DFT results

r2SCAN with HSE06 band edges predicts that Ti_{Hf} in HfO4Zr (P21, no. 4) (ordered alloy) (remark: such peaks were too low in GaN; this method missed its lab check on levels) has a peak emission energy Eem for hole capture at charge -1 (if radiative) of 3.10 eV.

harmonic transition-state theory on optB88-vdW//rev-vdW-DF2 gives the bond-breaking step that turns adsorbed TiH(NH2)Cl into adsorbed Ti(NH2)Cl plus hydrogen adatom on N/Ti-terminated TiN(100) (remark: the same calculation in rev-vdW-DF2 missed its lab check on barriers) a log10 of the rate constant of the forward reaction in s⁻¹ at 200 °C of 0.8, a log10 of the rate constant of the forward reaction in s⁻¹ at 300 °C of 3.0, a log10 of the rate constant of the forward reaction in s⁻¹ at 400 °C of 4.5 and a base-10 logarithm of the per-site reverse rate constant in s⁻¹ at 300 °C and unit coverages of 9.8.

r2SCAN+rVV10 gives an O atom (in CO; bonded to C, and to W of the surface) of reacted tricarbonyl(1,3-cyclohexadiene)ruthenium (split into C8H8O2Ru (on W) and CO (on W)) on bare W(110) (coverage 0.88 per nm²) (remark: other products may be lower) an O–C bond length of 1.25 angstrom, a length of the O-W bond to the substrate of 2.26 angstrom and a vertical offset Δz from the highest non-H atom of the pre-adsorption surface of 2.2 angstrom.

HSE06 hybrid DFT gives vacant O site in amorphous In–Zn oxide (In:Zn = 5:1) (realization no. 5 of the 174-atom cell) (remark: a learned potential made the glass; not checked against measurements; corrected for the glass's own relaxation) a macroscopic migration barrier, highest saddle on the easiest long-range path minus deepest-site energy, q = +2 of 1.11 eV.

r2SCAN meta-GGA gives an O atom (bonded to 3 In and 1 Zn; 3.93 Å from the defect) at interstitial H (charge -1; as a hydroxyl; nearest metals In at 2.6 Å, In at 2.7 Å, In at 3.0 Å, Zn at 3.0 Å and In at 3.2 Å) in amorphous InGaZnO_x (In/Ga/Zn molar ratio 4/2/3) (remark: not checked against measurements; a learned potential made the glass; metals trap two of the electrons, and in HSE06 such forms are almost never as stable as charge +1; without the cell's charged background, about 0.2 eV higher per unit of positive charge; with the core hole its sign may differ) an initial-state oxygen 1s core-electron binding energy minus its mean value in the film without defects of -0.06 eV and an initial-state oxygen 1s core-electron binding energy minus that of the same atom without the defect of -0.17 eV.

harmonic transition-state theory on optB88-vdW//rev-vdW-DF2 predicts that loss of one I atom from adsorbed SiI3CH3 to the surface, forming SiI2CH3* and I*, on Si-terminated TaSi2(10-12) (remark: the same calculation in rev-vdW-DF2 missed its lab check on barriers) has a log10 of the rate constant of the forward reaction in s⁻¹ at 200 °C of 9.3, a log10 of the rate constant of the forward reaction in s⁻¹ at 300 °C of 9.9, a log10 of the rate constant of the forward reaction in s⁻¹ at 400 °C of 10.3 and a log10 of the reactive sticking coefficient at 300 °C of -1.5.

HSE06 on r2SCAN geometries predicts that a Zn atom (neighbours O at 1.94, 1.97, 2.01 and 2.05 Å; nearest metal In at 2.96 Å; 4.78 Å from the defect) at an O vacancy holding two H (charge +1; as H2; the missing O was bonded to 1 In, 1 Ga and 1 Zn; nearest metals Ga at 2.0 Å, Zn at 2.0 Å, In at 2.9 Å, Ga at 3.1 Å and Ga at 3.2 Å) in amorphous InGaZnO_x (In/Ga/Zn molar ratio 1/2/1) (remark: not checked against measurements; a learned potential made the glass; the isotropic part lacks core polarization; this form is never the stable one in HSE06) has an A_iso(⁶⁷Zn) of 10.8 MHz, a ⁶⁷Zn hyperfine coupling Axx (smallest-magnitude principal value) of 10.2 MHz, a zinc-67 principal hyperfine parameter A of intermediate magnitude of 10.5 MHz and a largest-magnitude ⁶⁷Zn A-tensor principal component of 11.8 MHz.

a mean-field microkinetic model on r2SCAN+rVV10//rev-vdW-DF2 (worse than guessing on published processes) gives thermal ALD of NiSi2 on Si-terminated NiSi2(111) from Ni(PF3)4, then Si2Cl6, then H2 (doses: 10 Pa for 2 s then 100 Pa for 10 s then 100 Pa for 10 s, with 5 s purges) (remark: this model missed its lab check; no growth of NiSi2; that may be false, as this functional puts deposition too far uphill) a net Ni growth per cycle at 100 °C of 0.00 atoms/nm², a net Si growth per cycle at 100 °C of 0.00 atoms/nm², a net Ni growth per cycle at 200 °C of 0.00 atoms/nm², a net Si growth per cycle at 200 °C of 0.00 atoms/nm², a net Ni growth per cycle at 300 °C of 0.00 atoms/nm² and a net Si growth per cycle at 300 °C of 0.00 atoms/nm².

DLPNO-CCSD(T)/CBS//B3LYP-D4 plus ωB97M-V/SMD solvation gives the aqueous cleavage of the Si-C bond of Si(OH)3-C≡CH (a cluster model of a low-k film, as made or after a plasma) by F⁻ (3 further explicit waters, etchant at 1 mol/L, associative path) (remark: this method missed its lab check) a Gibbs free energy of the reactant complex relative to the separated reactants at 25 °C of 12.3 kJ/mol, a free energy of the Si–F bond-forming transition state TS1 relative to the isolated reactants at 25 °C of 33.5 kJ/mol, a free energy of intermediate 1 (adduct) at 25 °C with respect to the separated reactants of 13.4 kJ/mol, a Gibbs energy of the second transition state relative to the separated reactants (Si-C breaks, 25 °C) of 53.5 kJ/mol, a Gibbs free energy of the second intermediate (bond cleaved, new group on the central atom) relative to the separated reactants at 25 °C of 26.2 kJ/mol and a G(TS3, 2 H transfers) − ΣG(isolated reactants) at 25 °C of 40.1 kJ/mol.

PBEsol on HSE06 geometries gives the model's only Si atom bonded to three C and one H in the 4H-SiC in a stack of SiO2 on the polar faces of 4H-SiC (model 3) (remark: atoms' shifts narrowly missed their lab check; one small model of the interface; the frozen core made Si's shifts 12% too large in test molecules) an initial-state Si 2p binding-energy shift (relative to the mean line inside the 4H-SiC) of -0.31 eV.

r2SCAN+rVV10 gives RuCp2 adsorbed on bare RuAl(110) (adsorbed without dissociation, 1.00/nm²) (remark: at best metastable, as a reacted form is lower in r2SCAN+rVV10) a distortion energy of the surface on adsorption of 0.07 eV, an adsorbate contribution to the deformation energy of 0.15 eV, an interaction energy of the deformed adsorbate and surface of -1.18 eV and an Ec^nl contribution to E_ads of -0.55 eV.

RPBE//rev-vdW-DF2 predicts that the reaction cyclo[CH(Si)CHCHCHCH]* → (Cp)* + Si* on Si/Ti-terminated C54-TiSi2(131) (axes a < b < c) (remark: the saddle is mainly another motion than the bond's breaking) has a barrier height from the adsorbed reactant to the transition state of 0.20 eV.

B3LYP-D4/C-PCM predicts that the first transition state in the aqueous cleavage of the Si-C bond of Si(OH)2F-CH2SiH3 (a cluster model of SiC or SiCO) by water (3 further explicit waters, in pure water, associative path; at this point: Si-O forms and 3 H transfers) has a Si–C distance to the leaving group of 1.882 angstrom, an absolute value of the imaginary frequency of 548 cm^-1, a length of the forming Si–O bond of 1.784 angstrom and a forming bond–leaving group bond angle of 92 degrees.

r2SCAN meta-GGA gives an interstitial O2 molecule in amorphous In-Ga-Zn oxide (In:Ga:Zn = 5:1:3) (next to a void, where at charge 0 it settles as triplet-state O2, both O atoms lacking metal bonds, Fermi level at the bottom of the conduction band, O2 gas as the reference state) (remark: a learned potential made the glass; not checked against measurements, and a related check on crystals missed; without dispersion; one site in one model) a formation energy in charge state 0 of 0.42 eV and a formation energy in charge state -1 of 0.24 eV.

RPBE at r2SCAN's lattice gives C_{As} in CuAu-I ordered As2GaIn (In and Ga in alternate (001) planes (the real alloy is mostly random), charge -1, C2v symmetry, local vibrational mode: the 2nd highest of 3) a harmonic mode frequency ω (64-site supercell, Brillouin zone sampled at one point) of 537 cm^-1.

RPBE//rev-vdW-DF2 predicts that the reaction Mo(N(CH3)2)2(NH3)* → Mo(N(CH3)2)(NH3)* + N(CH3)2* on Mo/N-terminated β-Mo2N(001) has a barrier height from the adsorbed reactant to the transition state of 1.15 eV.